compound, space group, system, functional, remark, result
CaWO4, I41/a, "(112) surface, ending in O over O, from the bulk band edges", HSE06, -, E_vac − E_VBM 8.68 eV
Lu0.375Y0.625VO3, Pnma, random substitutional alloy, r2SCAN+U, -, alloy formation energy relative to the end members 1.3 meV per atom; alloy interaction parameter 0.029 eV per shared site; net spin magnetic moment per atom 0.40 μB/atom; D_calc 6.55 g/cm3; volume in excess of the Vegard's law prediction 0.0 %
Al4 Ba2 Cu1 Ga3, P-4m2, "V_Ga^× defect, 1b position, fractional coordinates (0.5, 0.5, 0), gallium-rich conditions", r²SCAN, -, formation energy of the unrelaxed defect 1.83 eV; change in total magnetic moment 0.0 μ_B
K4 Nb8 O34 P4 Si1, P-4m2, small electron polaron, r²SCAN, "By its imaginary polar vibration the perfect crystal would distort at 0 K, and these numbers are for the undistorted form", trapping energy 0.18 eV; trap level below the conduction band edge 0.95 eV; lattice deformation energy 0.77 eV